First-principles data

one Pb atom on free-standing monolayer 1H-MoS2 with Nb in place of one Mo, where it lands, in a periodic sheet of 81 atoms by r2SCAN+rVV10 => energy of the highest occupied state referenced to the atom-side vacuum level -4.67 eV, lowest unoccupied level relative to vacuum on the atom side -3.86 eV
Pb adatom on a free-standing 1T-PtSe2 monolayer containing a single top-layer Se vacancy, at its adsorption site for approach from above, sheet supercell of 47 atoms by r2SCAN+rVV10 => energy of the highest occupied state referenced to the atom-side vacuum level -5.31 eV, lowest unoccupied level relative to vacuum on the atom side -4.80 eV
one Pb atom on free-standing monolayer 1T-HfSe2 with two Se vacancies, one in each face and as close as they can be, where it lands, in a periodic sheet of 46 atoms by r2SCAN+rVV10 (remark: the spin state depends on the k-mesh) => energy of the highest occupied state referenced to the atom-side vacuum level -4.81 eV, lowest unoccupied level relative to vacuum on the atom side -4.68 eV
Nb adatom on a free-standing 1T-ZrS2 monolayer with a nearest-neighbour S divacancy across the layer, one vacancy in the top and one in the bottom face, as-landed position, N_sheet = 46 with PBC by r2SCAN+rVV10 => energy of the highest occupied state referenced to the atom-side vacuum level -5.22 eV, lowest unoccupied level relative to vacuum on the atom side -5.08 eV
one Sc atom on free-standing monolayer 1T-HfSe2 with one Se vacancy in the upper face, where it lands from above, in a periodic sheet of 47 atoms by HSE06+rVV10 on r2SCAN+rVV10 geometries (remark: the spin state depends on the k-mesh) => energy of the highest occupied state referenced to the atom-side vacuum level -4.55 eV, lowest unoccupied level relative to vacuum on the atom side -4.26 eV
Zr adatom on a free-standing 1H-WS2 monolayer with two neighbouring V_S2 column vacancies, top and bottom S missing in each, as-landed position, N_sheet = 77 with PBC by HSE06+rVV10 on r2SCAN+rVV10 geometries => energy of the highest occupied state referenced to the atom-side vacuum level -5.53 eV, lowest unoccupied level relative to vacuum on the atom side -4.15 eV